Simulation summary

| crystal | case | theory | remark | core-level Al 2p3/2 binding-energy shift (relative to the substrate's own line) [eV] | initial-state part of the Al 2p3/2 shift (relative to the substrate's own line) [eV] | final-state (screening) part of the Al 2p3/2 shift (relative to the substrate's own line) [eV] |
|---|---|---|---|---|---|---|
| clean RuAl(110) slab | surface Al atom (bonded to 6 Ru and 4 Al, and to B of the adsorbate; level with the adsorbate-free surface's top heavy atom) beside intact adsorbed BH3, at a coverage of 1.00/nm² | r2SCAN ΔSCF on r2SCAN+rVV10 geometries | its lab check passed, but had no case like this; partly dissociated, with a bond stretched by over 18% | 0.28 | 0.45 | -0.17 |